First-principles data

GaAl5N6 (Amm2); PET-MAD-S 1.6 (machine-learned potential); formation energy: -1.35 eV per atom
LiSnC3 (P4mm), on the lattice of LiSnO3; GGA-PBE; theoretical VBM–CBM gap: 0.00 eV
CoPtNi (P3m1); MACE-MPA-0 (machine-learned potential); lowest zone-center optical phonon frequency (negative if imaginary): 89.00 cm^-1
FeS, free-standing 2D crystal; GGA-PBE; work function φ: 4.85 eV